{"formula": "vacant O site near the interface of SiO2 on both polar faces of Al0.25Ga0.75N", "case": "1.0 Å into the amorphous SiO2 from interface 1, the metal face, (0001), of Al0.25Ga0.75N against SiO2, total charge +1, reaction: H in the O vacancy → the vacancy + H on a nearby anion", "xc": "r2SCAN", "remark": "one path at one site in one model; not checked against measurements", "forward barrier [eV]": 1.92, "reverse barrier [eV]": 0.07, "reaction energy (final less initial state) [eV]": 1.85}
{"formula": "oxygen atom at a regular site near the amorphous Al2O3/amorphous In3GaZn2O8 interface", "case": "5.2 Å into the amorphous Al2O3 from interface 2, total charge +1, reaction: O-H → H on another O, sought towards the channel's middle", "xc": "HISS", "remark": "one path at one site in one model; not checked against measurements", "forward barrier [eV]": 0.13, "reverse barrier [eV]": 0.16, "reaction energy (final less initial state) [eV]": -0.03}
{"formula": "threefold-coordinated Si atom with one dangling bond and three C neighbours, near the interface between SiO2 and 4H-SiC(11-20)", "case": "0.8 Å into the 4H-SiC from interface 2, total charge 0, reaction: Si-H → H in one of that atom's back bonds", "xc": "RPBE", "remark": "one path at one site in one model; an end point may not be fully relaxed; the same calculation in HSE06 missed its lab check", "forward barrier [eV]": 3.20, "reverse barrier [eV]": 0.18, "reaction energy (final less initial state) [eV]": 3.02}
{"formula": "regular In-O bond near the a-Al2O3/a-InGaZnO4 interface", "case": "2.0 Å into the amorphous InGaZnO4 from interface 1, total charge 0, reaction: among the atoms of In-O + HF, a step that breaks In-O, In-O, In-O, In-O, Zn-O, O-Al and O-H and forms In-O, In-O, In-F, In-O, O-Al, O-Al and O-H", "xc": "r2SCAN", "remark": "one path at one site in one model; a more direct path may be much lower; not checked against measurements", "forward barrier [eV]": 0.79, "reverse barrier [eV]": 1.33}
{"formula": "dangling bond of N3≡Ga• type near the SiO2 interface with both polar faces of GaN", "case": "0.7 Å into the GaN from interface 1, the Ga face, (0001), of GaN against SiO2, total charge 0, reaction: Ga-H + H2O → Ga-OH + H2", "xc": "HISS", "remark": "one path at one site in one model; the molecule starts bonded to another atom; an end point may not be fully relaxed; more than one step, with one saddle converged; not checked against measurements", "forward barrier [eV]": 2.93}
{"formula": "near-interface N vacancy in Si2N2O/Si(001)", "case": "0.2 Å into the Si from interface 1, total charge +2, reaction: H in the N vacancy → the vacancy + H on a nearby anion", "xc": "HSE06", "remark": "one path at one site in one model; not checked against measurements", "forward barrier [eV]": 2.20, "reverse barrier [eV]": 1.81, "reaction energy (final less initial state) [eV]": 0.38}
{"formula": "a regular Si-O bond near the interface of amorphous HfO2 on amorphous SiO2", "case": "1.3 Å into the amorphous SiO2 from interface 1, total charge 0, reaction: Si-O + H2O → Si-OH + H-O", "xc": "r2SCAN", "remark": "one path at one site in one model; not checked against measurements", "forward barrier [eV]": 3.55, "reverse barrier [eV]": 0.98, "reaction energy (final less initial state) [eV]": 2.57}
{"formula": "Si dangling bond back-bonded to two O atoms and one Si atom near the SiO2/Si0.75Ge0.25(110) interface (Si0.75Ge0.25 strained to Si)", "case": "1.4 Å into the amorphous SiO2 from interface 1, total charge 0, reaction: Si• + NH3 → Si-NH2 + H", "xc": "RPBE", "remark": "one path at one site in one model; the released atom ends up bonded, not free; an end point may not be fully relaxed; more than one step, with one saddle converged; not checked against measurements", "forward barrier [eV]": 0.18}
{"formula": "silicon dangling-bond defect with one germanium, one oxygen and one silicon neighbor close to the interface of SiO2 on Si0.5Ge0.5(001) strained to the silicon lattice constant", "case": "0.7 Å into the Si0.5Ge0.5 from interface 2, total charge 0, reaction: Si• + H2 → Si-H + H", "xc": "HSE06", "remark": "one path at one site in one model; the released atom ends up bonded, not free; this method missed its lab check", "forward barrier [eV]": 0.45, "reverse barrier [eV]": 0.60, "reaction energy (final less initial state) [eV]": -0.15}
{"formula": "dangling bond on a Ga atom back-bonded to two As and one O, near the interface between Al2O3 and GaAs(001) terminated by Ga", "case": "0.8 Å into the GaAs from interface 1, the upper cation-terminated (001) face of GaAs against Al2O3, total charge 0, reaction: Ga-H → H in one of that atom's back bonds", "xc": "HISS", "remark": "one path at one site in one model; not checked against measurements", "forward barrier [eV]": 2.10, "reverse barrier [eV]": 0.38, "reaction energy (final less initial state) [eV]": 1.71}
{"formula": "O vacancy near the interface of a HfO2 and SiO2 bilayer on Si(001), HfO2 outermost", "case": "0.1 Å into the amorphous HfO2 from interface 2, the first interface of SiO2 with HfO2, total charge 0, reaction: the O vacancy + H2 → 2 H on its cations", "xc": "r²SCAN+rVV10", "remark": "one path at one site in one model; not checked against measurements", "forward barrier [eV]": 0.16, "reverse barrier [eV]": 1.85, "reaction energy (final less initial state) [eV]": -1.69}
{"formula": "dangling bond of N3≡Ga• type near the Si3N4 interface with both polar faces of Al0.25Ga0.75N", "case": "0.6 Å into the Al0.25Ga0.75N from interface 1, the metal face, (0001), of Al0.25Ga0.75N against Si3N4, total charge 0, reaction: among the atoms of Ga• + HF, a step that breaks Al-H and N-H and forms H-H", "xc": "r²SCAN+rVV10", "remark": "one path at one site in one model; a more direct path may be much lower; a carrier stays in the bands, so the reacting atoms have another charge; not checked against measurements", "forward barrier [eV]": 0.94, "reverse barrier [eV]": 0.05}
{"formula": "oxygen vacancy near the a-Al2O3/a-InGa3Zn2O8 interface", "case": "2.6 Å into the amorphous InGa3Zn2O8 from interface 1, total charge 0, reaction: the O vacancy + H2 → 2 H on its cations", "xc": "HSE06", "remark": "one path at one site in one model; not checked against measurements", "forward barrier [eV]": 1.10, "reverse barrier [eV]": 1.28, "reaction energy (final less initial state) [eV]": -0.18}
{"formula": "an As dangling bond (backed by one As, one Ga and one In) near the interface of Al2O3 on As-terminated In0.5Ga0.5As(001)", "case": "1.4 Å into the In0.5Ga0.5As from interface 2, the lower As-terminated (001) face of In0.5Ga0.5As against Al2O3, total charge 0, reaction: As• + NH3 → As-NH2 + H", "xc": "LC-ωPBE", "remark": "one path at one site in one model; the bonds that change differ from those named; the released atom ends up bonded, not free; not checked against measurements", "forward barrier [eV]": 0.94}
{"formula": "threefold-coordinated Si atom with one dangling bond and three C neighbours, near the interface between Al2O3 and 4H-SiC(0001)", "case": "0.8 Å into the 4H-SiC from interface 1, the Si face, (0001), of 4H-SiC against Al2O3, total charge 0, reaction: Si• + HF → Si-F + H", "xc": "r²SCAN+rVV10", "remark": "one path at one site in one model; a route with other bond changes is lower; not checked against measurements", "forward barrier [eV]": 0.89, "reverse barrier [eV]": 0.76}
{"formula": "Ge dangling bond, two Ge and one Si backbonds, near the SiO2/Si0.25Ge0.75(001) interface with relaxed Si0.25Ge0.75", "case": "0.5 Å into the Si0.25Ge0.75 from interface 2, total charge 0, reaction: Ge• + H2O → Ge-OH + H", "xc": "r2SCAN", "remark": "one path at one site in one model; the released atom ends up bonded, not free; not checked against measurements", "forward barrier [eV]": 1.41, "reverse barrier [eV]": 0.84, "reaction energy (final less initial state) [eV]": 0.57}